{"compound": "B2 RhAl", "method": "r2SCAN + Boltzmann transport with electron-phonon scattering", "remark": "this method missed its lab check", "intrinsic (phonon-limited) resistivity ρ at 295 K [micro-ohm cm]": 4.10, "electron mean free path at 295 K, ρλ/ρph [nm]": 42.3}
{"compound": "cleavage of the Si–O bond by aqueous F⁻ in the Si(OH)F2-OSiH3 cluster model of SiO2", "system": "2 further explicit waters, etchant at 1 mol/L, an alternative to the lowest path found, associative path", "method": "r2SCAN-D4/SMD//B3LYP-D4", "remark": "this method missed its lab check", "Gibbs free energy barrier at 25 °C (largest rise from the reactants or any preceding minimum) [kJ/mol]": 62.2}
{"compound": "bond scission of adsorbed C2H5 that gives CH3* and CH2* on the Al-terminated (110) surface of Al3Ta", "method": "rev-vdW-DF2", "remark": "this method missed its lab check", "ETS − EIS, with the adsorbed reactant as initial state [eV]": 2.00}
{"compound": "ZrCl4 on a (2×2)-O overlayer at fcc hollows on Ir(111), θ_O = 1/4 ML", "system": "coverage 0.98 per nm², intact", "method": "rev-vdW-DF2", "remark": "not checked against measurements", "adsorption energy (negative if bound) [eV]": -2.10}
{"compound": "the transition state of the gas-phase oxidative addition IrCl(CO)3 + NH3 → IrH(NH2)Cl(CO)3", "system": "singlet path", "method": "ωB97X-D3(BJ)", "magnitude of ν_imag [cm^-1]": 1428, "net Hirshfeld charge on the first reactant moiety [e]": 0.02}
{"compound": "GeH(GeH3)2-H oxidation at the Ge-H bond (Ge cluster model, oxidant: H2SO5, solvent: water)", "system": "3 further explicit waters, etchant at 1 mol/L, its parts already together, one-step oxidation", "method": "ωB97M-V/SMD//B3LYP-D4", "remark": "this method missed its lab check; the change with temperature is unreliable; B3LYP-D4 and ωB97M-V disagree, so the saddle may be misplaced; probably too high, as this functional overestimates saddles with a long O-O bond; ωB97M-V's barriers for Ge and SiGe are far above those from measured etch rates", "Gibbs free energy barrier at 80 °C (largest rise from the reactants or any preceding minimum) [kJ/mol]": 132.7, "decadic logarithm of the Eyring–Polanyi rate per bond in s⁻¹ at 80 °C with the pre-formed etchant complex at 1 mol dm⁻³": -6.8, "Gibbs free energy barrier at 130 °C (largest rise from the reactants or any preceding minimum) [kJ/mol]": 141.5, "decadic logarithm of the Eyring–Polanyi rate per bond in s⁻¹ at 130 °C with the pre-formed etchant complex at 1 mol dm⁻³": -5.4}
{"compound": "the aqueous equilibrium [Au(H2O)4]³⁺ + NH3 ⇌ [Au(NH3)(H2O)3]³⁺ + H2O", "method": "r2SCAN-D4/SMD//B3LYP-D4 with 12 explicit outer waters", "remark": "the same calculation in ωB97M-V/SMD missed its lab check; the method's mean absolute error on like measurements is 1.9 log units", "lg K for complex formation at 25 °C": 13.1}
{"compound": "the gas-phase reaction GeMe3(NMe2) → GeMe3 + NMe2", "method": "a collision-limit estimate on r2SCAN-D4//PBE0-D3(BJ)", "remark": "not checked against measurements", "log₁₀ of the upper-bound high-pressure-limit rate coefficient in s⁻¹ at 200 °C": -12.1, "log₁₀ of the upper-bound high-pressure-limit rate coefficient in s⁻¹ at 300 °C": -6.6, "log₁₀ of the upper-bound high-pressure-limit rate coefficient in s⁻¹ at 400 °C": -2.7}